clean (110) surface of RuAl, O atom (bonded to C; O-C 1.18 Å; one of 2 alike) of intact adsorbed dicobalt hexacarbonyl tert-butylacetylene, surface coverage 1.00 nm⁻² | PBEsol ΔSCF on r2SCAN+rVV10 geometries (remark: its lab check passed, but had no case like this; partly dissociated, with a bond stretched by over 18%; at best metastable, as a reacted form is lower) | binding energy of the O 1s photoemission line (zero at the Fermi level, calibrated using one measured line): 530.91 eV